DFT results

| crystal | space group | system | functional | c-axis κ_lat at room temperature from first-principles Boltzmann transport (r²SCAN) [W/mK] |
|---|---|---|---|---|
| aluminum monosulfide (AlS) | R-3m | temperature: 300 | r²SCAN+rVV10 | 2.73 |
| pyrochlore La2Hf2O7 | Fd-3m | temperature: 300 | r2SCAN meta-GGA | 3.15 |